Relaxed structures from a DFT study of interstitial Mo in Zn4SeS3 (P-43m)

They can include metastable forms and reference structures, such as a clean host or a free molecule. Learned potentials proposed many of the starting structures, and made any amorphous part.

A periodic cell (MoS18Se6Zn24, charge +4, atomic moments summing to 1.8 μB), relaxed in r2SCAN with forces of up to 0.11 eV/Å left:
49
Lattice="-5.4591 -5.4591 5.4591 -5.4591 5.4591 5.4591 -5.4591 0 -10.9182" pbc="T T T"
S -8.189 -0.001 -8.179
Zn -6.873 1.369 -6.855
S -8.188 -2.817 -5.459
Se -10.912 0.014 -5.455
Se -5.465 0.015 -5.465
S -8.187 2.851 -5.461
Zn -9.506 1.367 -4.064
Zn -6.798 -1.389 -4.012
Zn -9.696 -3.821 -3.871
S -10.809 2.861 -2.862
S -5.441 -2.711 -2.716
S -8.185 0.004 -2.74
S -2.683 -0.027 -2.689
S -11.022 -2.605 -2.606
S -13.688 0.015 -2.572
S -5.333 2.599 -2.608
Zn -12.134 1.652 -1.595
Zn -6.784 -4.001 -1.369
Zn -9.441 -1.399 -1.39
Zn -4.027 -1.401 -1.377
Zn -9.511 4.095 -1.381
Zn -6.861 1.346 -1.342
S -8.203 -2.757 -0.012
Se -5.458 -0.055 0.002
Se -16.303 0.041 -0.01
Mo -13.642 0.009 -0.012
Se -10.995 0.038 0.004
S -8.216 2.729 -0.047
Zn -4.049 1.347 1.343
Zn -9.447 -4.128 1.409
Zn -6.891 -1.401 1.38
Zn -1.468 -1.39 1.377
Zn -6.912 4.072 1.355
Zn -9.473 1.491 1.463
Zn -12.082 -1.625 1.586
S -13.61 0.024 2.571
S -5.585 2.596 2.607
S -5.475 -2.709 2.715
S -8.236 -0.027 2.689
Zn -4.3 3.823 3.885
Zn -6.896 -3.971 3.998
Zn -4.119 -1.388 4.012
Zn -9.465 -1.388 4.106
Zn -6.931 1.33 4.051
S -8.159 -2.731 5.502
Se -10.918 -0.021 5.458
S -8.172 2.702 5.47
Zn -6.865 -1.368 6.837
Zn -9.597 1.464 6.824

A periodic cell (MoS18Se6Zn24, charge +2, atomic moments summing to 1.8 μB), relaxed in r2SCAN with forces of up to 0.12 eV/Å left:
49
Lattice="-5.4591 -5.4591 5.4591 -5.4591 5.4591 5.4591 -5.4591 0 -10.9182" pbc="T T T"
Zn -6.89 1.388 -6.845
S -8.187 -2.741 -5.461
Se -10.905 0.007 -5.452
Se -5.47 0.007 -5.47
S -8.186 2.821 -5.462
Zn -9.484 1.387 -4.076
Zn -6.828 -1.39 -4.029
Zn -9.645 -3.866 -3.904
S -10.837 2.813 -2.822
S -5.451 -2.709 -2.72
S -13.682 0.014 -2.671
S -8.188 0.004 -2.73
S -2.692 -0.013 -2.71
S -10.995 -2.644 -2.639
S -5.359 2.619 -2.627
Zn -12.193 1.594 -1.559
Zn -6.819 -4.017 -1.388
Zn -9.486 -1.385 -1.383
Zn -4.038 -1.399 -1.397
Zn -9.504 4.09 -1.398
Zn -6.868 1.354 -1.347
S -8.203 -2.738 -0.004
Se -16.337 0.01 -0.021
Mo -13.647 0.013 -0.001
Se -10.958 0.009 0.017
Se -5.458 -0.046 0.001
S -8.222 2.72 -0.027
Zn -4.047 1.356 1.346
Zn -9.472 -4.116 1.391
Zn -6.882 -1.399 1.396
Zn -1.429 -1.385 1.383
Zn -9.524 1.448 1.44
Zn -6.902 4.069 1.353
Zn -12.138 -1.568 1.598
S -5.557 2.62 2.623
S -5.466 -2.706 2.717
S -13.611 0.011 2.671
S -8.224 -0.013 2.71
S -2.727 0.003 2.725
Zn -4.239 3.884 3.867
Zn -6.852 -4.01 4.018
Zn -4.087 -1.39 4.027
Zn -9.474 -1.392 4.104
Zn -6.903 1.346 4.067
S -8.152 -2.737 5.483
Se -10.917 -0.006 5.458
S -8.173 2.723 5.461
Zn -9.557 1.445 6.846
Zn -6.873 -1.365 6.857

A periodic cell (MoS18Se6Zn24), relaxed in r2SCAN:
49
Lattice="-5.4591 -5.4591 5.4591 -5.4591 5.4591 5.4591 -5.4591 0 -10.9182" pbc="T T T"
Zn -6.892 1.397 -6.842
S -8.184 -2.719 -5.468
Se -5.457 -0.001 -5.476
S -8.182 2.733 -5.453
Se -10.918 -0.001 -5.448
Zn -6.843 -1.417 -4.07
Zn -9.484 1.394 -4.079
Zn -9.647 -3.956 -3.97
S -10.867 2.778 -2.79
S -10.963 -2.681 -2.674
S -8.172 -0.009 -2.74
S -2.721 -0.004 -2.738
S -5.397 2.673 -2.679
Zn -12.192 1.505 -1.503
Zn -6.842 -4.041 -1.418
Zn -9.493 -1.388 -1.391
Zn -4.047 -1.396 -1.406
Zn -6.87 1.376 -1.386
Zn -9.492 4.084 -1.418
S -8.181 -2.735 -0.003
Mo -13.652 0.011 -0.002
Se -10.851 0.018 0.006
Se -5.456 -0.016 0
Se -0.075 0.012 -0.012
S -8.185 2.733 -0.014
Zn -9.497 -4.086 1.374
Zn -6.872 -1.396 1.4
Zn -1.429 -1.39 1.392
Zn -9.505 1.423 1.419
Zn -4.044 1.379 1.381
Zn -6.87 4.078 1.368
Zn -12.176 -1.482 1.504
S -5.479 -2.714 2.724
S -13.617 0.009 2.732
S -8.191 -0.003 2.737
S -2.746 -0.007 2.736
S -10.899 2.741 2.73
S -5.514 2.676 2.676
Zn -6.872 -4.032 4.04
Zn -4.202 3.961 3.978
Zn -9.501 -1.382 4.09
Zn -4.074 -1.415 4.064
Zn -6.878 1.379 4.083
S -8.188 -2.72 5.471
Se -10.914 0.015 5.459
S -8.199 2.726 5.458
Zn -6.883 -1.367 6.878
Zn -9.534 1.42 6.88
S -8.212 0.018 8.19

A periodic cell (MoS18Se6Zn24, charge -2, atomic moments summing to 1.6 μB), relaxed in r2SCAN with forces of up to 0.32 eV/Å left:
49
Lattice="-5.4591 -5.4591 5.4591 -5.4591 5.4591 5.4591 -5.4591 0 -10.9182" pbc="T T T"
Zn -6.845 -1.359 -9.483
Zn -6.886 1.385 -6.881
S -8.27 -2.813 -5.788
Se -5.499 0.002 -5.453
S -8.217 2.7 -5.524
Se -10.922 -5.429 -5.434
Se -10.917 0.008 -5.441
Zn -9.536 1.483 -4.06
Zn -9.617 -3.957 -3.959
Zn -6.961 -1.243 -3.957
Zn -4.08 1.351 -4.02
S -11.092 -2.662 -2.7
S -2.684 0.034 -2.686
S -8.274 0.209 -2.654
S -10.967 2.724 -2.737
S -5.428 2.708 -2.714
Zn -8.641 -2.239 -2.234
Zn -12.296 1.304 -1.468
Zn -14.991 -1.373 -1.378
Zn -6.859 1.471 -1.398
Zn -3.981 -1.341 -1.298
Zn -9.577 3.98 -1.326
Zn -6.958 -3.955 -1.224
Se -10.9 -0.015 0.002
Se -5.497 0.008 0.012
S -8.133 2.746 0.029
S -8.296 -2.653 0.198
Zn -12.273 -1.495 1.339
Zn -6.876 -1.398 1.444
Zn -9.409 1.328 1.369
Zn -4.099 1.427 1.377
Zn -6.868 4.091 1.427
Mo -12.531 1.717 1.756
S -13.742 -0.361 2.64
S -5.477 -2.722 2.716
S -2.772 0.034 2.683
S -5.473 2.746 2.745
S -10.488 2.797 2.691
S -8.134 -0.006 2.799
Zn -9.558 -1.361 4.035
Zn -4.097 -1.348 4.006
Zn -6.836 -4.035 4.082
Zn -6.852 1.425 4.103
S -8.237 -2.72 5.42
Se -10.938 0.024 5.472
S -8.15 2.737 5.533
Zn -6.917 -1.404 6.819
Zn -9.535 1.411 6.872
S -8.243 -0.04 8.134

A periodic cell (MoS18Se6Zn24, charge -4), relaxed in r2SCAN with forces of up to 0.20 eV/Å left:
49
Lattice="-5.4591 -5.4591 5.4591 -5.4591 5.4591 5.4591 -5.4591 0 -10.9182" pbc="T T T"
Zn -6.92 1.48 -6.984
Zn -9.58 -1.478 -6.744
S -8.58 -3.312 -5.958
Se -5.369 0.261 -5.615
S -8.299 2.665 -5.565
Se -10.964 -0.006 -5.387
Zn -6.78 -1.173 -4.248
Zn -9.624 -3.915 -3.975
Zn -9.557 1.451 -4.012
S -11.062 -2.628 -2.763
S -8.115 0.222 -2.773
S -10.9 2.86 -2.76
S -2.73 0.066 -2.643
Zn -8.393 -2.189 -2.317
Zn -6.875 1.575 -1.422
Zn -9.402 4.185 -1.405
Zn -4.132 -1.357 -1.273
Zn -11.593 2.271 -0.687
Se -10.769 -0.079 -0.122
S -8.212 2.769 -0.062
S -8.115 -2.729 0.085
Se -0.152 -0.048 0.058
Se -5.562 0.065 0.057
Zn -12.246 -1.45 1.123
Zn -9.452 -3.99 1.431
Zn -6.968 -1.357 1.44
Zn -1.529 -1.41 1.447
Zn -4.171 1.379 1.508
Zn -7.059 4.006 1.455
Mo -12.409 1.825 1.608
Zn -10.152 0.82 2.112
S -10.351 3.198 2.324
S -13.732 -0.241 2.389
S -10.88 -2.683 2.704
S -5.57 -2.684 2.736
S -2.841 -0.041 2.798
S -5.594 2.715 2.801
S -8.209 -0.066 2.939
Zn -12.121 1.328 4.02
Zn -6.857 -4.053 4.095
Zn -4.148 4.112 4.064
Zn -9.601 -1.46 4.199
Zn -6.929 1.417 4.19
S -8.278 -2.832 5.513
Se -10.976 -0.081 5.629
S -8.312 2.683 5.579
Zn -7.02 -1.407 6.863
Zn -9.592 1.326 7.036
S -8.261 -0.09 8.189

A periodic cell (MoS18Se6Zn24, charge +6), relaxed in r2SCAN with forces of up to 0.14 eV/Å left:
49
Lattice="-5.4591 -5.4591 5.4591 -5.4591 5.4591 5.4591 -5.4591 0 -10.9182" pbc="T T T"
Zn -6.956 1.397 -6.874
Se -5.419 0.087 -5.507
S -8.251 2.725 -5.496
S -8.119 -2.79 -5.359
Se -10.914 -0.034 -5.421
Zn -9.544 1.398 -4.117
Zn -9.975 -4.021 -4.046
Zn -6.882 -0.993 -4.038
Zn -4.06 1.38 -3.957
S -5.572 -2.786 -2.787
S -10.898 2.759 -2.772
S -11.04 -2.633 -2.667
S -2.693 0.012 -2.74
S -8.259 0.095 -2.653
S -5.434 2.721 -2.67
Zn -12.344 1.365 -1.788
Zn -9.325 -1.615 -1.622
Zn -6.805 1.403 -1.357
Zn -3.698 -1.09 -1.064
Zn -9.803 3.734 -1.081
Zn -6.889 -4.022 -0.949
Se -10.96 0.034 0.037
Se -5.484 -0.022 0.007
S -8.111 2.774 0.017
S -8.291 -2.643 0.099
Zn -12.313 -1.769 1.388
Zn -6.831 -1.379 1.442
Zn -1.431 -1.374 1.389
Mo -12.301 1.387 1.382
Zn -9.127 1.377 1.432
Zn -4.083 1.44 1.371
Zn -6.782 4.085 1.494
S -5.475 -2.758 2.702
S -2.721 0.024 2.684
S -13.583 0.123 2.662
S -5.454 2.699 2.739
S -8.14 -0.031 2.811
Zn -4.369 -1.092 3.712
Zn -4.106 4.044 4.019
Zn -6.875 -4.003 4.054
Zn -9.481 -1.412 4.084
Zn -6.803 1.422 4.096
S -8.211 -2.752 5.442
Se -5.5 5.427 5.401
Se -10.873 -0.04 5.478
S -8.145 2.696 5.486
Zn -6.963 -1.384 6.78
Zn -9.537 1.448 6.834
S -8.276 -0.033 8.143

A periodic cell (MoS18Se6Zn24, charge -3, atomic moments summing to 0.9 μB), relaxed in r2SCAN with forces of up to 0.27 eV/Å left:
49
Lattice="-5.4591 -5.4591 5.4591 -5.4591 5.4591 5.4591 -5.4591 0 -10.9182" pbc="T T T"
Zn -6.869 1.453 -6.975
S -8.273 -2.786 -5.8
Se -5.508 0.079 -5.57
S -8.23 2.688 -5.57
Se -10.904 -5.409 -5.439
Se -10.929 0.024 -5.418
Zn -9.529 1.502 -4.055
Zn -9.526 -3.879 -3.978
Zn -6.967 -1.183 -4.031
Zn -4.086 1.337 -4.042
S -10.963 2.775 -2.765
S -11.019 -2.62 -2.738
S -2.676 0.071 -2.662
S -8.242 0.22 -2.696
Zn -8.429 -2.28 -2.163
Zn -4.104 -1.331 -1.377
Zn -12.23 1.328 -1.434
Zn -6.875 1.55 -1.435
Zn -9.492 4.028 -1.344
Se -10.821 -0.005 -0.066
Se -5.545 0.029 0.004
S -8.162 2.727 -0.028
S -8.186 -2.785 0.159
Zn -12.234 -1.447 1.22
Zn -6.935 -1.387 1.403
Zn -1.403 -1.352 1.387
Zn -4.152 1.403 1.409
Zn -7.008 3.994 1.447
Mo -12.389 1.749 1.758
S -10.35 3.198 2.225
Zn -10.148 0.831 2.314
S -13.76 -0.314 2.495
S -10.868 -2.717 2.699
S -5.492 -2.677 2.715
S -2.778 0.034 2.67
S -5.518 2.723 2.782
S -8.139 -0.062 2.895
Zn -4.112 -1.312 4.008
Zn -6.815 -4.029 4.079
Zn -9.555 -1.451 4.136
Zn -12.164 1.267 4.154
Zn -6.885 1.431 4.151
S -8.219 -2.781 5.485
S -8.241 2.759 5.503
Se -10.89 -0.11 5.665
Zn -6.919 -1.398 6.843
Zn -9.53 1.421 6.93
S -8.214 -0.018 8.169
Zn -9.546 -1.369 9.524

A periodic cell (MoS18Se6Zn24, charge -1, atomic moments summing to 0.9 μB), relaxed in r2SCAN with forces of up to 0.30 eV/Å left:
49
Lattice="-5.4591 -5.4591 5.4591 -5.4591 5.4591 5.4591 -5.4591 0 -10.9182" pbc="T T T"
Zn -6.864 -1.354 -9.507
Zn -6.887 1.377 -6.885
S -8.252 -2.862 -5.723
S -8.219 2.706 -5.533
Se -10.919 -0.004 -5.434
Se -5.526 0.001 -5.421
Zn -9.56 1.496 -4.084
Zn -9.62 -3.995 -3.995
Zn -4.115 1.36 -3.984
Zn -7.059 -1.15 -3.931
S -11.034 -2.695 -2.7
S -2.705 0.016 -2.707
S -5.461 2.737 -2.708
S -10.964 2.759 -2.749
S -8.348 0.245 -2.611
Zn -8.658 -2.195 -2.197
Zn -12.288 1.31 -1.525
Zn -6.851 1.466 -1.393
Zn -3.974 -1.356 -1.322
Zn -9.599 4.017 -1.325
Zn -7.039 -3.941 -1.147
Se -5.489 -0.014 -0.011
S -8.117 2.789 -0.003
Se -10.948 0.049 0.061
S -8.35 -2.632 0.224
Zn -12.312 -1.499 1.342
Zn -9.271 1.282 1.313
Zn -6.828 -1.435 1.436
Zn -4.094 1.407 1.379
Zn -6.837 4.095 1.429
Mo -12.435 1.806 1.811
S -13.757 -0.255 2.624
S -5.443 -2.748 2.723
S -2.777 0.009 2.703
S -10.443 2.669 2.689
S -5.465 2.736 2.737
S -8.085 -0.046 2.789
Zn -9.546 -1.361 4.035
Zn -4.101 -1.373 4.048
Zn -6.857 -4.04 4.055
Zn -6.836 1.416 4.092
Se -5.481 -5.441 5.449
S -8.231 -2.733 5.423
Se -10.95 0.033 5.449
S -8.148 2.727 5.509
Zn -6.895 -1.436 6.822
Zn -9.52 1.395 6.849
S -8.222 -0.05 8.115
Zn -9.53 -1.369 9.514

A periodic cell (MoS18Se6Zn24, charge -1, atomic moments summing to 2.5 μB), relaxed in r2SCAN with forces of up to 0.21 eV/Å left:
49
Lattice="-5.4591 -5.4591 5.4591 -5.4591 5.4591 5.4591 -5.4591 0 -10.9182" pbc="T T T"
Zn -6.873 1.462 -6.86
S -8.467 -2.99 -5.809
Se -5.453 0.101 -5.465
S -8.21 2.764 -5.48
Se -10.909 0.02 -5.437
Zn -9.566 1.519 -4.062
Zn -9.651 -4.121 -3.996
Zn -6.942 -1.034 -3.969
S -10.98 -2.703 -2.731
S -2.729 0.036 -2.712
S -10.991 2.759 -2.712
S -8.299 0.294 -2.615
Zn -8.615 -2.144 -2.308
Zn -12.311 1.286 -1.496
Zn -6.953 -4.103 -1.258
Zn -3.988 -1.334 -1.332
Zn -6.856 1.521 -1.345
Zn -9.61 3.991 -1.297
Se -10.903 -0.011 -0.014
Se -5.47 0.028 -0.005
S -8.221 -2.686 0.062
S -8.2 2.76 0.092
Zn -9.513 -4.006 1.42
Zn -12.294 -1.407 1.382
Zn -6.842 -1.419 1.377
Zn -1.448 -1.385 1.437
Zn -9.438 1.295 1.401
Zn -4.071 1.419 1.393
Mo -12.435 1.965 1.527
Zn -6.87 4.058 1.479
S -5.478 -2.738 2.695
S -2.748 0.047 2.734
S -10.897 -2.7 2.753
S -13.693 -0.178 2.769
S -8.112 -0.065 2.761
S -5.466 2.71 2.758
S -10.572 2.463 3.034
Zn -4.124 -1.331 3.992
Zn -6.837 -4.05 4.065
Zn -9.515 -1.373 4.066
Zn -6.871 1.391 4.087
S -8.198 -2.742 5.435
Se -10.94 -0.061 5.516
S -8.168 2.718 5.512
Se -5.514 5.4 5.455
Zn -6.855 -1.436 6.813
Zn -9.537 1.386 6.853
S -8.213 -0.074 8.098
Zn -9.522 -1.382 9.501

A periodic cell (MoS18Se6Zn24, charge +1, atomic moments summing to 0.9 μB), relaxed in r2SCAN with forces of up to 0.14 eV/Å left:
49
Lattice="-5.4591 -5.4591 5.4591 -5.4591 5.4591 5.4591 -5.4591 0 -10.9182" pbc="T T T"
Zn -6.871 1.367 -6.852
S -8.182 -2.711 -5.469
Se -5.431 -0.008 -5.48
S -8.183 2.718 -5.463
Zn -6.828 -1.393 -4.06
Zn -9.496 1.366 -4.073
Zn -9.651 -3.877 -3.973
S -10.845 2.799 -2.816
S -10.981 -2.663 -2.656
S -5.443 -2.706 -2.732
S -13.676 0.027 -2.653
S -8.179 -0.012 -2.727
S -2.706 -0.006 -2.714
S -5.384 2.649 -2.66
Zn -12.179 1.594 -1.497
Zn -6.833 -4.028 -1.421
Zn -9.495 -1.393 -1.375
Zn -4.041 -1.401 -1.398
Zn -6.868 1.366 -1.366
Zn -9.469 4.084 -1.433
S -8.185 -2.74 -0.007
Mo -13.649 0.004 0.001
Se -10.906 0.024 0.006
Se -5.458 -0.033 -0.002
S -8.186 2.743 -0.02
Zn -9.478 -4.098 1.388
Zn -6.875 -1.4 1.398
Zn -1.428 -1.396 1.375
Zn -4.047 1.364 1.362
Zn -9.509 1.452 1.412
Zn -6.874 4.083 1.373
Zn -12.168 -1.569 1.501
S -5.474 -2.707 2.732
S -13.61 0.019 2.666
S -8.213 -0.004 2.71
S -2.737 -0.01 2.725
S -5.527 2.648 2.658
Zn -6.873 -4.003 4.045
Zn -4.215 3.889 3.971
Zn -9.5 -1.374 4.088
Zn -4.09 -1.391 4.057
Zn -6.896 1.362 4.066
Se -5.487 -5.437 5.446
S -8.189 -2.713 5.481
Se -10.918 0.014 5.459
Se -5.484 -0.005 5.479
S -8.192 2.712 5.465
Zn -6.908 -1.37 6.895
Zn -9.544 1.427 6.883

A periodic cell (MoS18Se6Zn24, charge +3, atomic moments summing to 2.6 μB), relaxed in r2SCAN:
49
Lattice="-5.4591 -5.4591 5.4591 -5.4591 5.4591 5.4591 -5.4591 0 -10.9182" pbc="T T T"
S -8.195 -0.001 -8.174
Zn -6.879 1.375 -6.85
Se -10.887 -5.422 -5.473
S -8.189 -2.831 -5.461
Se -5.471 0.002 -5.47
S -8.186 2.857 -5.464
Se -10.905 0.003 -5.45
Zn -9.495 1.375 -4.072
Zn -6.809 -1.404 -4.02
Zn -9.724 -3.867 -3.869
S -10.813 2.849 -2.856
S -5.433 -2.71 -2.721
S -8.18 0.001 -2.748
S -2.692 -0.024 -2.707
S -11.019 -2.613 -2.609
S -13.687 0.033 -2.612
S -5.337 2.604 -2.622
Zn -12.106 1.601 -1.59
Zn -6.785 -3.998 -1.375
Zn -9.456 -1.386 -1.389
Zn -4.033 -1.397 -1.385
Zn -9.503 4.104 -1.399
Zn -6.856 1.345 -1.35
S -8.216 2.729 -0.054
S -8.201 -2.747 -0.014
Se -5.459 -0.053 0.001
Mo -13.644 0.006 -0.004
Se -10.947 0.033 0.009
Zn -4.058 1.345 1.349
Zn -9.457 -4.128 1.389
Zn -6.886 -1.397 1.386
Zn -1.46 -1.384 1.385
Zn -6.91 4.064 1.353
Zn -9.481 1.474 1.452
Zn -12.069 -1.575 1.593
S -13.605 0.031 2.613
S -5.58 2.602 2.62
S -5.483 -2.709 2.72
S -8.226 -0.022 2.704
Zn -4.309 3.883 3.868
Zn -6.895 -3.985 4.005
Zn -4.108 -1.402 4.02
Zn -9.464 -1.396 4.106
Zn -6.92 1.332 4.069
S -8.159 -2.731 5.511
Se -10.918 -0.02 5.457
S -8.176 2.712 5.472
Zn -9.593 1.46 6.834
Zn -6.873 -1.356 6.858

A periodic cell (MoS18Se6Zn24, charge +5, atomic moments summing to 0.9 μB), relaxed in r2SCAN:
49
Lattice="-5.4591 -5.4591 5.4591 -5.4591 5.4591 5.4591 -5.4591 0 -10.9182" pbc="T T T"
Zn -6.945 1.402 -6.869
Se -5.43 0.073 -5.498
S -8.246 2.727 -5.488
S -8.13 -2.754 -5.382
Se -10.921 -0.029 -5.422
Zn -9.543 1.399 -4.113
Zn -9.881 -4.044 -4.049
Zn -6.881 -1.044 -4.034
S -5.559 -2.762 -2.78
S -10.908 2.744 -2.764
S -11.021 -2.665 -2.687
S -2.698 0.023 -2.746
S -8.256 0.084 -2.662
S -5.435 2.726 -2.683
Zn -12.346 1.363 -1.714
Zn -9.351 -1.602 -1.601
Zn -6.81 1.407 -1.37
Zn -3.725 -1.099 -1.093
Zn -9.778 3.75 -1.103
Zn -6.866 -4.032 -1.029
Se -10.934 0.009 0.02
Se -5.483 -0.01 0.013
S -8.115 2.756 0.025
S -8.268 -2.669 0.075
Zn -12.316 -1.713 1.39
Zn -6.847 -1.381 1.432
Zn -1.426 -1.374 1.392
Mo -12.324 1.38 1.39
Zn -9.201 1.373 1.436
Zn -4.082 1.449 1.375
Zn -9.524 -4.071 1.481
Zn -6.793 4.083 1.481
S -5.478 -2.752 2.699
S -2.724 0.032 2.686
S -13.602 0.072 2.699
S -5.454 2.711 2.745
S -8.137 -0.022 2.804
Zn -4.36 -1.101 3.727
Zn -4.107 4.061 4.035
Zn -6.875 -4.004 4.059
Zn -9.49 -1.396 4.08
Zn -6.808 1.422 4.096
S -8.209 -2.738 5.442
Se -5.507 5.44 5.414
Se -10.877 -0.029 5.488
S -8.155 2.705 5.486
Zn -6.948 -1.39 6.799
Zn -9.53 1.437 6.842
S -8.262 -0.026 8.153

A periodic cell (MoS18Se6Zn24, charge +2, atomic moments summing to 1.8 μB), relaxed in r2SCAN:
49
Lattice="-5.4591 -5.4591 5.4591 -5.4591 5.4591 5.4591 -5.4591 0 -10.9182" pbc="T T T"
Zn -6.839 1.323 -6.862
Zn -9.383 3.841 -6.665
S -8.236 -2.725 -5.46
Se -5.46 -0.047 -5.443
S -8.141 2.573 -5.358
Zn -6.888 -1.421 -4.063
Zn -9.516 -4.034 -4.048
Zn -9.607 1.306 -4.034
S -2.71 -0.042 -2.772
S -11.02 2.682 -2.774
S -10.98 -2.761 -2.746
S -8.245 -0.063 -2.743
S -5.485 2.695 -2.716
Zn -4.134 -1.399 -1.459
Zn -6.891 1.316 -1.46
Zn -9.627 4.024 -1.47
Zn -6.96 -4.039 -1.415
Zn -9.588 -1.421 -1.412
Zn -12.419 1.409 -1.393
S -8.352 2.577 -0.128
S -8.252 -2.73 -0.012
Se -11.036 -0.047 -0.048
Se -5.496 -0.021 0.002
Zn -7.164 3.886 1.191
Zn -9.543 -4.049 1.379
Zn -12.338 -1.422 1.438
Zn -6.939 -1.412 1.371
Zn -1.465 -1.402 1.405
Zn -9.644 1.315 1.375
Zn -4.127 1.383 1.413
S -5.473 -2.761 2.696
S -13.703 -0.028 2.727
S -8.248 -0.013 2.715
S -2.777 -0.007 2.721
S -10.968 2.686 2.724
S -5.51 2.841 2.701
Zn -9.579 -1.402 4.033
Zn -6.896 1.394 3.99
Zn -4.08 -1.4 4.079
Zn -6.993 -3.9 4.214
S -8.164 2.797 5.344
Se -5.55 -0.017 5.421
Se -5.447 5.417 5.433
S -8.308 -2.675 5.518
Se -11.006 -0.022 5.498
Zn -9.441 1.58 6.683
Zn -6.906 -1.401 6.887
Mo -10.993 -0.001 8.193
S -8.362 -0.025 8.187

A periodic cell (MoS18Se6Zn24, charge -2, atomic moments summing to 1.6 μB), relaxed in r2SCAN with forces of up to 0.27 eV/Å left:
49
Lattice="-5.4591 -5.4591 5.4591 -5.4591 5.4591 5.4591 -5.4591 0 -10.9182" pbc="T T T"
Zn -6.789 1.288 -6.925
S -7.985 2.882 -5.847
S -8.165 -2.736 -5.527
Se -10.869 -0.05 -5.458
Se -5.383 -0.04 -5.46
Se -10.865 5.417 -5.464
Zn -9.487 -3.946 -4.091
Zn -6.766 -1.512 -4.102
Zn -12.285 -1.411 -4.042
Zn -9.362 1.115 -3.952
Mo -9.179 3.585 -3.797
S -10.903 -2.74 -2.745
S -8.054 -0.302 -2.652
S -2.646 -0.044 -2.692
S -11.245 2.802 -2.677
Zn -7.643 2.159 -2.259
Zn -6.781 -4.014 -1.372
Zn -4.114 -1.339 -1.379
Zn -12.311 1.284 -1.366
Zn -9.476 -1.519 -1.343
Zn -9.381 3.929 -1.276
Se -5.537 0.065 -0.106
Se -10.831 -0.033 0.025
S -8.116 -2.777 0.079
S -8.081 2.623 0.154
Zn -1.526 -1.408 1.345
Zn -4.133 1.326 1.324
Zn -9.429 -4.129 1.428
Zn -6.741 -1.367 1.358
Zn -6.824 4.022 1.424
Zn -12.107 -1.492 1.511
Zn -9.421 1.319 1.459
S -5.403 -2.762 2.706
S -2.774 0.017 2.676
S -13.599 0.27 2.699
S -10.814 2.683 2.721
S -5.446 2.69 2.71
S -10.681 -2.811 2.804
S -8.09 -0.067 2.785
Zn -6.813 -4.061 4.048
Zn -4.02 -1.412 4.018
Zn -9.396 -1.455 4.111
Zn -6.796 1.381 4.076
Se -10.885 -0.059 5.443
S -8.206 2.723 5.36
S -8.112 -2.792 5.516
Zn -9.497 1.41 6.772
S -8.186 0.037 8.09
Zn -9.497 -1.403 9.357

A periodic cell (MoS36Se12Zn48, charge +2, atomic moments summing to 1.8 μB), relaxed in r2SCAN:
97
Lattice="5.4591 10.9182 5.4591 5.4591 5.4591 -10.9182 -5.4591 10.9182 -5.4591" pbc="T T T"
Zn 1.251 17.973 -14.81
S 2.722 10.922 -13.639
S -0.012 13.643 -13.627
Zn 4.052 12.249 -12.266
Zn 1.393 14.956 -12.326
Zn 4.011 23.197 -12.291
Se 5.486 10.886 -10.886
S 2.758 13.661 -10.935
Se 0.029 16.407 -10.945
Se 5.453 16.388 -10.923
S 2.737 19.118 -10.912
Zn 1.441 12.309 -9.569
Zn -1.396 15.014 -9.583
Zn 4.002 9.552 -9.527
Zn 6.86 12.327 -9.5
Zn 4.07 14.997 -9.508
Zn 1.412 17.789 -9.505
Zn 4.075 20.457 -9.513
Zn 6.85 23.254 -9.481
S 0.095 13.74 -8.281
S 0.01 8.187 -8.19
S 2.711 10.942 -8.169
S 8.168 10.901 -8.184
S 5.455 13.652 -8.186
S 2.756 16.407 -8.184
S 8.19 16.385 -8.182
S 5.462 19.116 -8.197
S 2.731 21.837 -8.188
S 5.36 8.283 -8.085
S -2.738 10.913 -8.118
Zn -1.264 12.517 -7.016
Zn 1.406 9.496 -6.881
Zn 6.847 14.981 -6.864
Zn 6.842 20.428 -6.861
Zn 1.398 20.45 -6.859
Zn 3.999 6.841 -6.82
Zn 6.864 9.559 -6.793
Zn 4.071 12.332 -6.843
Zn 1.458 15.021 -6.847
Zn 4.079 17.802 -6.85
Zn 4.037 23.218 -6.843
S 2.723 2.74 -5.458
S -2.728 8.289 -5.454
Se -5.417 10.913 -5.461
Mo -2.732 10.935 -5.455
S 8.187 13.659 -5.461
Se -0.025 16.352 -5.485
Se 5.451 16.373 -5.462
S 2.72 19.114 -5.456
S 8.189 19.098 -5.458
S 2.708 8.207 -5.432
Se -0.045 10.918 -5.44
Se 5.457 10.951 -5.426
S -2.729 13.614 -5.449
S 2.725 13.651 -5.447
Se 5.448 21.831 -5.446
Zn 1.434 6.8 -4.077
Zn 1.407 17.731 -4.118
Zn 6.856 17.753 -4.071
Zn 4.068 20.404 -4.058
Zn 4.065 9.539 -4.043
Zn 6.868 12.334 -4.035
Zn 1.417 12.361 -4.013
Zn 9.498 14.936 -4.027
Zn -1.381 14.991 -4.019
Zn 4.06 14.989 -4.047
Zn -1.233 9.342 -3.861
S -2.718 10.92 -2.798
S -0.102 19.012 -2.827
S -0.01 2.745 -2.729
S 2.755 5.434 -2.73
S 5.464 8.2 -2.732
S 2.726 10.93 -2.718
S 0.009 13.67 -2.715
S 5.45 13.655 -2.724
S 2.719 16.394 -2.727
S 8.19 16.371 -2.733
S 0.099 8.086 -2.624
Zn 1.234 20.262 -1.588
Zn 1.389 4.062 -1.427
Zn 4.068 6.868 -1.421
Zn 1.442 9.541 -1.351
Zn 4.069 12.333 -1.384
Zn -1.381 12.361 -1.39
Zn 1.412 15.001 -1.38
Zn 6.836 14.977 -1.407
Zn 4.06 17.792 -1.424
S 2.734 8.171 0.002
Se 5.471 10.93 0.014
S 2.728 13.656 0.004
Se 0.019 16.406 0.011
Se 5.437 16.389 -0.008
Zn 4.015 9.551 1.358
Zn 1.402 12.328 1.402
Zn 6.842 12.361 1.402
Zn 4.04 14.986 1.391
Zn 4.045 12.348 4.03
